Formula & Space group & Case & Functional & Remark & Result \\
\hline
Zr3TiTe8 & R-3m & sheet, 3 layers & HSE12s & doubtful & D(E) averaged from about 0.2 eV below to about 0.2 eV above EF 0.135 states/eV per atom \\
Ba2Ca3Ag2 & C2/m & (001) surface, 8.8 Å film & DFT (r2SCAN) & - & D(E) averaged from about 0.2 eV below to about 0.2 eV above EF 0.844 states/eV per atom \\
VPd5(100) slab & Cmmm & slab thickness = 7.7 Å & optPBE-vdW & - & D(E) averaged from about 0.2 eV below to about 0.2 eV above EF 1.177 states/eV per atom; near-EF spin polarization 43.27 %; maximum spin magnetic moment on a single atom 1.436 Bohr magnetons \\
LaNiCu2 & R3m & - & optB86b-vdW & - & D(E) averaged from about 0.2 eV below to about 0.2 eV above EF 0.566 states/eV per atom; average electron speed at the Fermi level 3.496 10⁵ m/s \\
AuCu5 & Cmmm & - & DFT (PBEsol) & - & D(E) averaged from about 0.2 eV below to about 0.2 eV above EF 0.296 states/eV per atom \\
Ti2Ir3Sn2(11-20) slab & R3m & slab thickness = 4.4 Å & DFT (r2SCAN) & - & D(E) averaged from about 0.2 eV below to about 0.2 eV above EF 0.726 states/eV per atom \\
HfRhPtIn(100) slab & I-4m2 & slab thickness = 8.4 Å & HSEsol+SOC & - & D(E) averaged from about 0.2 eV below to about 0.2 eV above EF 0.479 states/eV per atom \\
EuGa4(100) slab & I4/mmm & slab thickness = 8.6 Å & hybrid DFT (HSE06) & - & D(E) averaged from about 0.2 eV below to about 0.2 eV above EF 0.334 states/eV per atom; near-EF spin polarization -13.62 %; maximum spin magnetic moment on a single atom 6.984 Bohr magnetons \\
CrIr4 & - & (110)-oriented film, approximately 8 Å thick, {210} in cubic notation, with gold replacing the outermost iridium & SCAN+rVV10 & - & D(E) averaged from about 0.2 eV below to about 0.2 eV above EF 0.826 states/eV per atom; near-EF spin polarization 25.00 %; maximum spin magnetic moment on a single atom 2.689 Bohr magnetons \\
TiAuAl & I4mm & (110) surface, 4.1 Å film & r2SCAN+rVV10 & - & D(E) averaged from about 0.2 eV below to about 0.2 eV above EF 1.315 states/eV per atom \\
La3AuGa2 & P4/mmm & - & DFT (r2SCAN) & - & D(E) averaged from about 0.2 eV below to about 0.2 eV above EF 0.809 states/eV per atom \\
AuSn & Pnma & (010) surface, 10.7 Å film & hybrid DFT (HSE06) & - & D(E) averaged from about 0.2 eV below to about 0.2 eV above EF 0.353 states/eV per atom \\
Sr2Ga3(001) slab & Cmcm & slab thickness = 6.5 Å & DFT (r2SCAN) & - & D(E) averaged from about 0.2 eV below to about 0.2 eV above EF 0.676 states/eV per atom \\
LaVNiP2 & I-4m2 & - & hybrid DFT (HSE06) & - & D(E) averaged from about 0.2 eV below to about 0.2 eV above EF 0.207 states/eV per atom; near-EF spin polarization 82.72 %; maximum spin magnetic moment on a single atom 1.798 Bohr magnetons \\
BaIrNiAs2 & I-4m2 & - & r2SCAN+rVV10 & - & D(E) averaged from about 0.2 eV below to about 0.2 eV above EF 0.869 states/eV per atom \\
Mg5Pt3(101) slab & I4/mcm & slab thickness = 4.7 Å & DFT (PBEsol) & doubtful & D(E) averaged from about 0.2 eV below to about 0.2 eV above EF 0.406 states/eV per atom \\
IrAg2CuAl4 & P3m1 & (11-20) surface, 6.3 Å film & r2SCAN+SOC & doubtful: the cells may differ in a second way, such as a distortion that only some of them made, so their differences needn't come from the stated change & D(E) averaged from about 0.2 eV below to about 0.2 eV above EF 0.437 states/eV per atom \\
MgZrRhZn(110) slab & F-43m & slab thickness = 9.1 Å & DFT (LDA) & - & D(E) averaged from about 0.2 eV below to about 0.2 eV above EF 0.786 states/eV per atom \\
NbRh2Zn & I4/mmm & - & HISS & - & D(E) averaged from about 0.2 eV below to about 0.2 eV above EF 0.273 states/eV per atom; average electron speed at the Fermi level 7.448 10⁵ m/s \\
BaPdSbO6(11-20) slab & P312 & slab thickness = 7.9 Å & BLYP & - & D(E) averaged from about 0.2 eV below to about 0.2 eV above EF 0.855 states/eV per atom \\
Ta2NbP(010) slab & Cmcm & slab thickness = 4.8 Å & hybrid DFT (HSE06) & - & D(E) averaged from about 0.2 eV below to about 0.2 eV above EF 0.790 states/eV per atom \\
Hf2C & R-3m & - & MVS & - & D(E) averaged from about 0.2 eV below to about 0.2 eV above EF 0.569 states/eV per atom; average electron speed at the Fermi level 4.020 10⁵ m/s \\
Y6In2N & Fm-3m & - & r2SCAN+D3(BJ)-ATM & - & D(E) averaged from about 0.2 eV below to about 0.2 eV above EF 0.800 states/eV per atom \\
ZrNb2N & P4/nmm & - & r2SCAN+SOC & - & D(E) averaged from about 0.2 eV below to about 0.2 eV above EF 0.675 states/eV per atom \\